Calculated properties

Al3 Ga2 La3 O14 Sn1 in #150 / PBEsol / conduction-band effective mass: 0.46 m_e
Be1 H1 Sb1 Sr1 in #156, Sn_Sb, site fraction 1/9 / PET-OMat-S+D3(BJ) (machine-learned potential) / energy of substitution: 1.25 eV
niobium tungsten molybdenum selenide NbWMoSe₆ in #8, ultrathin sheet, 2-layer slab / r²SCAN+D3(BJ) (remark: doubtful: the average over energy may be far from the value at the Fermi level itself, and can even change the other way) / mean density of states in a window of roughly ±0.2 eV centred on E_F: 0.444 states/eV per atom
FeOs₂RuAl₈ intermetallic in #6 / r²SCAN / average bond length from Ru to its 10 closest atoms: 2.635 Å / average bond length from Fe to its 10 closest atoms: 2.599 Å
double perovskite Ba₂LaIrO₆ in #148, F_O, site fraction 1/18 / r²SCAN / energy of substitution: -1.34 eV
Mg₂NiGa₃ intermetallic, film with its surfaces parallel to the (010) planes, around 8 Å in thickness, indices relative to the ordered structure's axes, outermost Mg exchanged for In / r²SCAN / mean density of states in a window of roughly ±0.2 eV centred on E_F: 0.340 states/eV per atom
YRuZn₂ intermetallic in #139, neutral V_Zn, 32-atom simulation cell, with respect to the elemental phases / MACE-MPA-0 (machine-learned potential) / formation enthalpy: 0.94 eV
calcium tin selenide Ca₃SnSe₄, film with its surfaces parallel to the (110) planes, film thickness ~12 Å, {100}-oriented with respect to the parent cubic axes / HSE06 / computed E_gap: 1.77 eV
barium hafnium oxide Ba₂HfO₄ in #139 / HSE06+BSE / BSE refractive index at 589 nm: 2.143
Ag3 Br1 I2 in #44, (100) facet, 11.3 Å thick / HSEsol / computed smallest direct gap: 2.568 eV
nickel indium gallium nitride Ni₆InGaN in #216 / LAK (remark: doubtful: it includes the strain energy of another functional's geometry) / E_f: -0.06 eV atom⁻¹
Ti₂RuPt₅ intermetallic in #55, neutral Ti_Ru, 32-atom simulation cell / PBEsol / mean density of states in a window of roughly ±0.4 eV centred on E_F: 0.565 states/eV per atom
In8 S1 Se7 in #160 / MACE-MPA-0+D3(BJ) (machine-learned potential) / Hill-averaged shear modulus G_H: 14.77 GPa / E_Hill: 38.08 GPa / maximum zone-centre vibrational frequency of the computational cell: 264.4 1/cm / enthalpy of mixing ΔH_mix from the R3̄m end members InS and InSe: 2.844 meV/atom / ν_VRH: 0.289
Mg2AgInSe4 in I-42m, Au substituting for Mg, 25% Au / HSE06 / computed largest gap near E_F: 1.216 eV / computed E_gap (HOMO-LUMO): 0.000 eV
lithium iron bromide Li₂FeBr₄ in #65, Bi_Fe, site fraction 1/4 / LAK / total spin moment per cell: 11 μ_B / highest spin moment of any atom: 3.395 μ_B
As1 In5 Sb4 in #166 / r²SCAN (remark: doubtful: it includes the strain energy of another functional's geometry) / E_f: -0.06 eV atom⁻¹
nickel tantalum fluoride NiTa₂F₁₂ in #2, ultrathin sheet, 2-layer slab / r²SCAN+rVV10 / cleaving energy: 0.29 J/m²
francium chromium selenide FrCrSe₂ in #160, (112̄0) facet, 5.8 Å thick / PBEsol / WF: 2.99 eV
lithium yttrium iodide LiYI₄ in #10, ultrathin sheet, 1-layer / HSE06+D3 / cleaving energy: 0.12 J/m²
Se4 Si1 Y5 in #87, neutral Seᵢ, 30-atom simulation cell, with respect to the elemental phases / MS-B86bl (remark: doubtful: it includes the strain energy of another functional's geometry) / formation enthalpy: 1.97 eV
Pb5CdSe6 in C2/m, (010) surface, 6.4 Å film / BLYP / WF: 4.18 eV
AuAgBiSe3 in P21/m, neutral Au-on-Bi antisite, 24-atom cell / optB86b-vdW / mean density of states in a window of roughly ±0.4 eV centred on E_F: 0.447 states/eV per atom
lanthanum cobalt nickel arsenide LaCoNiAs₂ in #119, (100) facet, 6.1 Å thick / HISS / computed E_gap: 0.00 eV
NiZn₂Al₆ intermetallic in #157, neutral Ni_Al (4-fold site), 27-atom simulation cell / PBEsol / mean density of states in a window of roughly ±0.4 eV centred on E_F: 0.378 states/eV per atom
TaNb7AsP7 in P2, neutral Nb vacancy (site 5 of 5), 32-atom cell, from the pure elements / r²SCAN+SOC (remark: doubtful: it includes the strain energy of another functional's geometry) / formation enthalpy: 4.76 eV
As1 Ni2 O6 Sc1 in #146, Ti_Sc, site fraction 1/4 / PBEsol / total spin moment per cell: 0.987 μ_B / highest spin moment of any atom: 1.430 μ_B
Ga2Se2Te in I41md, Sn substituting for Te, 1 in 8 / HSE06 / computed largest gap near E_F: 1.414 eV / computed E_gap (HOMO-LUMO): 1.414 eV
lithium barium gallium phosphide LiBaGaP₂ in #12, (001) facet, 8.3 Å thick / HISS+SOC / computed E_gap: 1.63 eV
magnesium yttrium cobalt oxide MgY₂CoO₆ in #148, (112̄0) facet, 8.1 Å thick / r²SCAN (remark: doubtful: the reference from which the result counts may be unsound) / surface energy per unit area: 1.18 J/m²
ScIn2Ga3N6 in P3m1, C substituting for N (next to 3 Ga and 1 Sc), 1 in 24 / r²SCAN / total spin moment per cell: 1 μ_B / highest spin moment of any atom: 0.520 μ_B
ilmenite NiTiO₃, Cl_O, site fraction 1/24 / r²SCAN (remark: not the ground state) / energy of substitution: 3.76 eV
Pd₅Au₂Zn₂ intermetallic in #12 / PBEsol (remark: without LO-TO splitting) / highest-frequency Γ mode without LO–TO splitting: 216 1/cm